Calculated properties

With LAK on r2SCAN geometries, we obtain for a Zn atom (bonded to 5 O; 3.73 Å from the defect) at an O vacancy holding one H (charge -1; as H on metal; the missing O was bonded to 2 Ga and 1 Zn; nearest metals Ga at 1.8 Å, Zn at 1.9 Å, Ga at 2.7 Å, Ga at 3.1 Å and Ga at 3.4 Å) in amorphous In-Ga-Zn-O (In:Ga:Zn = 1:1:4) (remark: such values missed their lab check; a learned potential made the glass; it may ionize in a larger cell; metals trap two of the electrons, and in HSE06 such forms are almost never as stable as charge +1) a nuclear quadrupole coupling constant C_Q of ⁶⁷Zn of 14.6 MHz. Calculations on a Zn atom (bonded to 4 O; 3.92 Å from the defect) at an O vacancy (charge +2; the missing O was bonded to 2 In and 2 Zn; nearest metals In at 2.0 Å, Zn at 2.4 Å, In at 2.5 Å, Zn at 3.2 Å and Zn at 3.3 Å) in amorphous In-Ga-Zn-O (In:Ga:Zn = 1:1:2) with DFT (r2SCAN) (remark: such values missed their lab check; a learned potential made the glass; includes a lasting rearrangement of the glass) yield a nuclear quadrupole coupling constant C_Q of ⁶⁷Zn of -32.1 MHz and an asymmetry parameter η of the electric field gradient tensor of 0.54. With DFT (r2SCAN), we obtain for a Zn atom (bonded to 4 O at 1.99 to 2.10 Å) in a-In-Zn-O (cation ratio In:Zn = 1:3) (defect-free, melt-quenched sample 4) (remark: such values missed their lab check; a learned potential made the glass) a nuclear quadrupole coupling constant C_Q of ⁶⁷Zn of 20.1 MHz and an asymmetry parameter η of the electric field gradient tensor of 0.40. With HSE06 on r2SCAN geometries, we obtain for a Zn atom (bonded to 3 O; to 4 O without the defect; 2.24 Å from the defect) at an O vacancy (charge 0; the missing O was bonded to 1 In, 1 Ga and 1 Zn; nearest metals Ga at 1.5 Å, In at 1.9 Å, Zn at 2.2 Å, Ga at 3.3 Å and Ga at 3.4 Å) in low-density amorphous InGaZnO4 (4.75 g/cm³) (remark: such values missed their lab check; a learned potential made the glass) a nuclear quadrupole coupling constant C_Q of ⁶⁷Zn of 51.1 MHz.